Computed values

Calculations on ZnSiN2 [P-6m2] with r2SCAN meta-GGA yield a density of states within about 0.2 eV of the Fermi level of 0.253 states/eV per atom and a mean Fermi velocity of 5.243 10⁵ m/s.